DFT results

Q: What does TM give for HfZrB4 (P6/mmm) (1 + 1 superlattice)?
A: The energy of formation is -1.12 eV/atom.

Task: estimate the MACE-MPA-0 (machine-learned potential) result for La2ZrTiSiGe (P222) (2 + 2 superlattice).
Answer: energy of formation -0.62 eV/atom

Task: estimate the PET-OMat-S (machine-learned potential) result for hexagonal MnAl2Ge (P63/mmc).
Answer: energy of formation -0.15 eV/atom

Q: What does r²SCAN+rVV10 give for MoCr5 (Cmmm) (remark: doubtful: it includes the strain energy of another functional's geometry)?
A: The energy of formation is 0.28 eV/atom.

Task: estimate the optPBE-vdW result for trigonal ordered GaTe0.25Se0.25S0.5 (P3m1) (m/n superlattice, m = 2, n = 2) (remark: doubtful: it includes the strain energy of another functional's geometry).
Answer: energy of formation -0.55 eV/atom

Task: estimate the PET-OMat-S (machine-learned potential) result for orthorhombic Mg4TiIn (Amm2).
Answer: energy of formation 0.05 eV/atom

Q: What does DFT-PBEsol give for tetragonal YZn2Al2 (P4/nmm)?
A: The energy of formation is -0.39 eV/atom.

Q: What does SevenNet-l3i5 (machine-learned potential) give for MoSi2-type TaNi2?
A: The energy of formation is -0.35 eV/atom.

Q: What does optB86b-vdW give for Pt5Pb (Cmmm) (remark: doubtful: it includes the strain energy of another functional's geometry)?
A: The energy of formation is 0.00 eV/atom.

Task: estimate the PET-OMat-S (machine-learned potential) result for tetragonal PdNiGe (P4/nmm).
Answer: energy of formation -0.46 eV/atom

Q: What does DFT-r2SCAN give for hexagonal Ta2Cu3Ni3 (P-6m2)?
A: The energy of formation is -0.03 eV/atom.

Q: What does DFT-PBEsol give for tetragonal Cs2CaMgSb2 (P-4m2)?
A: The energy of formation is -0.72 eV/atom.

Q: What does DFT-r2SCAN give for rhombohedral K2FeRuO6 (R-3m) (m/n superlattice, m = 2, n = 2)?
A: The energy of formation is -1.39 eV/atom.

Task: estimate the DFT-PBEsol result for trigonal ordered V2In0.5Ga0.5C (P-3m1) (m/n superlattice, m = 2, n = 2).
Answer: energy of formation -0.51 eV/atom

Q: What does RPA@PBEsol give for cubic FeCoRuGe (F-43m) (m/n superlattice, m = 1, n = 1) (remark: doubtful: it includes the strain energy of another functional's geometry)?
A: The energy of formation is -0.19 eV/atom.

Task: estimate the SevenNet-l3i5 (machine-learned potential) result for rhombohedral ordered AlP0.5Sb0.5 (R-3m).
Answer: energy of formation -0.14 eV/atom